First-principles data

2H-tantalum(IV) sulfide (P63/mmc, hexagonal), Mg replacing Ta (Mg_{Ta}), substituted fraction x = 1/8 / rev-vdW-DF2 (remark: doubtful: it includes the strain energy of another functional's geometry) / substitution energy E_sub: 2.6 eV
Y6SbP2S3 (P-1), Cl substituting for S (site 2 of 2), 1 in 9 / hybrid DFT (HSE06) / substitution energy E_sub: 1.4 eV
Ca6AuZn5 (C2/m, monoclinic), Al replacing Zn (Al_{Zn}) (next to 8 Ca), substituted fraction x = 1/15 / SG4 (remark: doubtful: it includes the strain energy of another functional's geometry) / substitution energy E_sub: 0.0 eV
LaPd2SbP (Cmme, orthorhombic), Li replacing Pd (Li_{Pd}) (5-fold site), substituted fraction x = 1/12 / r²SCAN+SOC (remark: doubtful: it includes the strain energy of another functional's geometry) / substitution energy E_sub: 0.6 eV